{"compound": "α-cristobalite SiO2(101) with 4.9 single silanols per nm²", "system": "band of the O-H stretch of OH bonded to Hf and Si (one mode per cell) at the reacting site before the step Hf-O-H* + InMe3 → Hf-O-InMe2* + CH4 (earlier: HfCl4 binds at O-H and loses Cl as HCl, then H2O replaces the grafted group's Cl with OH, releasing HCl (three times)), 1.6 nm² cell", "method": "GGA-PBEsol", "remark": "such values missed their lab check in r2SCAN+rVV10", "harmonic wavenumber [cm-1]": 3541}
{"compound": "otherwise H-saturated Si(111) surface", "system": "band of the scissor of SiH2 bonded to Cl and Si (one mode per cell) at the reacting site after the step SiH2Cl2(g) → SiH2Cl* + Cl* (at two neighbouring top atoms (bare Si and bare Si)), computational cell 1.2 nm² in area", "method": "rev-vdW-DF2", "remark": "the product may have lower forms", "harmonic wavenumber [cm-1]": 894}
{"compound": "hydroxylated monoclinic HfO2(-111), with 2.3 terminal OH and 2.3 bridging OH per nm²", "system": "band of the skeletal bend at CH bonded to two C and Ru (mixed with the antisymmetric Ru-C stretch of CH bonded to two C and Ru; 2 modes per cell) at the reacting site after the step O-H* + RuCp2 → O-Ru(C5H5)* + CpH, 1.3 nm² cell", "method": "rev-vdW-DF2", "remark": "such values missed their lab check in r2SCAN+rVV10; the product may have lower forms", "harmonic wavenumber (intensity-weighted mean) [cm-1]": 576}
{"compound": "clean (0001) surface of ruthenium", "system": "gain peak (mostly the C-H stretch of CH2 bonded to C and three Ru) in the infrared difference spectrum (after less before, reacting groups only, field normal to the surface, 20 cm-1 line width) of the step ZnEt* → Zn* + Et* (earlier: ZnEt2 dissociates at its bond to Et), computational cell 1.0 nm² in area", "method": "r2SCAN+rVV10", "remark": "such values missed their lab check in r2SCAN+rVV10; the product may have lower forms", "harmonic wavenumber [cm-1]": 2390}